Simulation summary

## KNa2TlCl4 in #10
r²SCAN+rVV10 results
mean net atomic charge of K from Bader analysis: 0.85 e
mean net atomic charge of Na from Bader analysis: 0.88 e
mean net atomic charge of Tl from Bader analysis: 0.70 e
mean net atomic charge of Cl from Bader analysis: -0.83 e

## YMg2Cu9 in #194
r²SCAN results
lightness (L*): 85
a*: 6
b* coordinate in CIELAB colour space: 5
chroma in the CIE L*a*b* colour space: 8

## C10H18N2O6Zn2 in P21/c
r²SCAN+rVV10 results
C11: 67.4 GPa
C12: 19.6 GPa
C13: 20.4 GPa
C22: 49.6 GPa
C23: 13.9 GPa
C33: 40.6 GPa

## Ba4As2S in #227
r²SCAN+rVV10 results
average volume per atom: 43.6 Å^3/atom

## La2RuZn16 in R3m
r²SCAN results
nearest-neighbour Zn–Zn distance: 2.54 Å
NN Ru–Zn separation: 2.61 Å
NN La–Ru separation: 2.99 Å
NN La–Zn separation: 3.19 Å

## V3Cr2Ni in #123
r²SCAN results
relative change in magnetic moment per unit volumetric strain, (dM/M)/(dV/V): 3.89
bulk modulus under hydrostatic loading: 149 GPa

## SrHoInCl6 in #163
r²SCAN+rVV10 shifted to the HSE06 gap results
real part of the refractive index at 589 nm with the electric field perpendicular to c: 1.83
refractive index n in the crystallographic c direction at λ = 589 nm: 1.81

## Rb2NaUCl6 in #14
r²SCAN+U results
electron effective mass mn* (density of states): 15 mₑ
effective density of states at the conduction band edge at 300 K: 1.5e+21 cm^-3
gap to the next-higher conduction band in the same spin channel: 0.00 eV
energy offset to the CBM of the other spin channel: 0.14 eV
mdh*: 31 mₑ
effective density of states for holes at T = 300 K: 4.3e+21 cm^-3

## Nb2AuB2 in #65
r²SCAN results
calculated electronic band gap: 0.00 eV

## TlMn3S5 in #2
r²SCAN results
NN Mn–S separation: 2.32 Å
NN Tl–S separation: 3.10 Å

## BaBi3 in C2/m
r²SCAN+rVV10 results
remark: metallic, and in good metals electrons carry most of the heat
Pugh's ductility index (B/G): 1.79
longitudinal wave speed cL: 2.51 km s⁻¹
shear sound velocity: 1.42 km s⁻¹
average speed of sound: 1.58 km s⁻¹
Debye temperature θD: 141 K
amorphous limit of the lattice thermal conductivity: 0.27 W/m-K

## AgHfF5 in #71
r²SCAN results
mean Bader atomic volume of silver: 21.2 Å3
mean Bader atomic volume of hafnium: 9.8 Å3
mean Bader atomic volume of fluorine: 16.8 Å3

## Co2GeS4 in #227
r²SCAN results
n(Co 3d) per atom summed over filled states: 7.7
Co 3d-band center vs. EF (occupied states): -2.05 eV
n(Ge 4s) per atom summed over filled states: 1.4
Ge 4s-band center vs. EF (occupied states): -9.99 eV
n(Ge 4p) per atom summed over filled states: 2.2
n(S 3p) per atom summed over filled states: 4.5

## Ca3Pt4Ge4 in #71
r²SCAN results
volume-normalised absorption cross-section of a small spherical particle in water over 400–700 nm: 25 μm²/μm³
volume-normalised absorption cross-section of a small spherical particle in water over 700–1350 nm: 9.1 μm²/μm³

## Pd5S2 in #15
r²SCAN results
shear elastic modulus: 25.7 GPa
Young's modulus: 72.5 GPa
Poisson ratio: 0.41
density: 9.28 g/cm³
bulk modulus under hydrostatic loading: 129 GPa
universal elastic anisotropy index: 0.89

## BaBi4Ti4O15 in I4/mmm
r²SCAN results
density: 7.74 g/cm³
experimental value: BaBi4Ti4O15 (bismuth layer structure): density 7.473 g/cm³ (theoretical (X-ray) density)